{"formula": "ZnLa2Mg (1 1 0)", "sg": "Fm-3m", "case": "13.4 Å thin film", "xc": "r²SCAN+D3(BJ)-ATM", "work function [eV]": 3.3}
{"formula": "TiAgZnIn", "sg": "P4mm", "case": "(110) surface, 6.3 Å film", "xc": "HSEsol", "calculated band gap [eV]": 0.0}
{"formula": "Ge2Si3 (0 0 1)", "sg": "C2/c", "case": "hydrogen-terminated film, 9.3 Å thick", "xc": "HSE06", "calculated smallest direct gap [eV]": 2.520}
{"formula": "pyrite-type palladium dinitride", "sg": "Pa-3", "case": "neutral interstitial hydrogen, 48-atom host supercell, Pd-rich regime", "xc": "TM", "remark": "doubtful: it includes the strain energy of another functional's geometry", "formation energy [eV]": 1.0}
{"formula": "strontium metavanadate", "sg": "C2/c", "xc": "PET-OMat-S (machine-learned potential)", "lowest optical phonon at the zone centre (negative if imaginary) [cm⁻¹]": 26.89}
{"formula": "BiTi4Sb3", "sg": "R3", "xc": "vdW-DF-C09", "density of states within about 0.4 eV of the Fermi level [states/eV per atom]": 0.655}
{"formula": "SnAu2 (1 0 0)", "sg": "I4/mmm", "case": "13.0 Å thin film", "xc": "r²SCAN+SOC", "work function [eV]": 4.6}
{"formula": "GaInNAs (11-20)", "sg": "R3m", "case": "7.4 Å thin film", "xc": "LDA", "calculated band gap [eV]": 0.4}
{"formula": "Rh6Mn2B", "sg": "Fm-3m", "case": "neutral interstitial hydrogen, 36 atoms per supercell", "xc": "HISS", "remark": "doubtful: the result may have an error that comes from the set-up or the analysis", "largest spin moment on one atom [μB]": 4.450}
{"formula": "platinum digermanide (1 1 0)", "sg": "Fm-3m", "case": "10.6 Å thin film", "xc": "r²SCAN+SOC", "work function [eV]": 4.8}
{"formula": "GaMoNbTi", "sg": "P4mm", "xc": "HSE12", "density of states within about 0.4 eV of the Fermi level [states/eV per atom]": 0.278}
{"formula": "Pd5Se (1 0 0)", "sg": "C2/m", "case": "15.4 Å thin film", "xc": "OFR2", "density of states within about 0.2 eV of the Fermi level [states/eV per atom]": 0.967}
{"formula": "GaIn4Ag3Ba2", "sg": "P-4m2", "case": "neutral barium monovacancy, 30 atoms per supercell", "xc": "r²SCAN+SOC", "density of states within about 0.4 eV of the Fermi level [states/eV per atom]": 0.511}
{"formula": "Ru2CuAl3", "sg": "P4/mmm", "xc": "SOGGA", "density of states within about 0.2 eV of the Fermi level [states/eV per atom]": 0.381}
{"formula": "TiZr2HfS8", "sg": "Pm", "case": "ultrathin sheet, 2-layer stack", "xc": "HSE06+D3", "cleavage energy [J/m2]": 0.3}
{"formula": "PuSrO4 (11-20)", "sg": "R-3m", "case": "7.8 Å thin film", "xc": "GGA-PBEsol", "remark": "doubtful", "work function [eV]": 3.9}
{"formula": "InAl2P2Sb", "sg": "I-4m2", "case": "(100) surface, 6.2 Å film", "xc": "sX-LDA", "calculated band gap [eV]": 0.3}
{"formula": "Al3Cu2Ta3", "sg": "P3m1", "xc": "PET-OMAD-S (machine-learned potential)", "elastic constant C44 [GPa]": 42.65, "Poisson's ratio (Hill average)": 0.330, "longitudinal speed of sound in a polycrystal [km/s]": 4.436, "transverse speed of sound in a polycrystal [km/s]": 2.235, "elastic Debye temperature [K]": 294.1}
{"formula": "CaTlSCl", "sg": "R3m", "xc": "optB88-vdW", "calculated band gap [eV]": 2.5}
{"formula": "In2ZrTe3", "sg": "C2/m", "case": "(010) surface, 12.8 Å film", "xc": "HSEsol", "calculated smallest direct gap [eV]": 0.728}
{"formula": "Zr2HfSiC4 (11-20)", "sg": "P3m1", "case": "3.4 Å thin film", "xc": "vdW-DF2", "calculated smallest direct gap [eV]": 0.825}
{"formula": "CsHS2O7", "sg": "P-1", "case": "nitrogen at the oxygen position (site 7 of 7), on 1 of 28 sublattice sites", "xc": "vdW-DF2", "remark": "doubtful: it includes the strain energy of another functional's geometry", "substitution energy [eV]": 3.9}
{"formula": "Ru2ZrBa3O9", "sg": "P6_3/mmc", "xc": "PBEsol+DMFT", "largest lasting moment of a d shell in the paramagnet [μB]": 0.994, "largest instantaneous moment of a d shell [μB]": 1.693}
{"formula": "SrBa2STeSe", "sg": "Pm", "xc": "SevenNet-0 (machine-learned potential)", "bulk modulus [GPa]": 36}